DFT results

[HSE06] LuTlSe₂ in Fd-3m: computed band gap = 1.78 eV
[HSE06] brownmillerite AlMnSr₂O₅: computed band gap = 2.95 eV
[HSE06] KB₂PO₆ in P2₁: computed band gap = 8.18 eV
[PBE] Eu(OH)Cl in P63mc: computed band gap = 0.26 eV
[rev-vdW-DF2] AuAgBr₂Cl₂ in P2₁/c: computed band gap = 0.32 eV
[HSE06] Pr₄Ra₃O₉ in R3 (remark: 4f levels left out): computed band gap = 4.23 eV
[HSE06] CuSrTeF in P4/nmm: computed band gap = 2.54 eV
[r²SCAN] Pt₂BaNaAs₂ in P-3m1: computed band gap = 0.00 eV
[PBE0] ThTe₂O₆ in P2₁/c: computed band gap = 5.86 eV
[DD-RSH-CAM with spin-orbit coupling] Hg₂LiCsBr₆ in P1: computed band gap = 4.57 eV
[an optimally tuned hybrid with spin-orbit coupling] Be₃ZnKF₉ in P-6c2: computed band gap = 12.80 eV
[r²SCAN] PdPtCuZn in P4/mmm: computed band gap = 0.00 eV